Computed values

transition-state theory on HSE06-D3(BJ)//r2SCAN+rVV10 predicts that the reaction Mo(CO)6 → Mo(CO)5* + CO on amorphous Si3N4 with F and NH surface densities of 4.3 and 4.3 nm⁻², respectively (1.16 nm² cell, gas at 10 Pa) (remark: not checked against measurements; its edge-sharing tetrahedra may be unusually reactive; one patch of a glass that a learned potential made; the slab has a lower form) has a Arrhenius activation energy of desorption of the gaseous product (250 °C) of 0.18 eV and a log10 of the rate constant of desorption of the gaseous product in s⁻¹ (250 °C) of 12.7. transition-state theory on ωB97M-V//r2SCAN+rVV10 gives the reaction O-H* + Hf(MeCp)2Me(OMe) → O-Hf(MeCp)2Me* + MeOH (Hf(MeCp)2Me(OMe) = methoxo(methyl)bis(methylcyclopentadienyl)hafnium) at a full inhibitor layer of aniline (bound by aniline + OH* → C6H6N* + H2O; 4.2 per nm²), less one molecule per cell, on amorphous HfO2 with 6.7×10¹⁴ OH/cm² (1.19 nm² cell, gas at 10 Pa) (remark: not checked against measurements; a surface atom is drawn up, over an unknown barrier; one patch of a glass that a learned potential made; with estimated vibrations) a Arrhenius activation energy of desorption of the gaseous product (250 °C) of 0.35 eV and a log10 of the rate constant of desorption of the gaseous product in s⁻¹ (250 °C) of 12.4. transition-state theory on optB88-vdW//r2SCAN+rVV10 gives the reaction O-H* + LaCp3 → O-La(C5H5)2* + CpH (LaCp3 = tris(cyclopentadienyl)lanthanum) on amorphous SiO2 with 4.1×10¹⁴ OH/cm² (1.45 nm² cell, gas at 10 Pa) (remark: not checked against measurements; one patch of a glass that a learned potential made; the slab has a lower form) a Arrhenius activation energy of desorption of the gaseous product (250 °C) of 0.62 eV and a log10 of the rate constant of desorption of the gaseous product in s⁻¹ (250 °C) of 10.7. transition-state theory on rev-vdW-DF2//r2SCAN+rVV10 gives the reaction Mo(cht)(CO)3 → Mo(cht)(CO)2* + CO (Mo(cht)(CO)3 = tricarbonyl(cycloheptatriene)molybdenum) on amorphous Al2O3 with 7.2×10¹⁴ OH/cm² (1.11 nm² cell, gas at 10 Pa) (remark: not checked against measurements; one patch of a glass that a learned potential made; the slab has a lower form) a Arrhenius activation energy of desorption of the gaseous product (250 °C) of 0.18 eV and a log10 of the rate constant of desorption of the gaseous product in s⁻¹ (250 °C) of 12.6.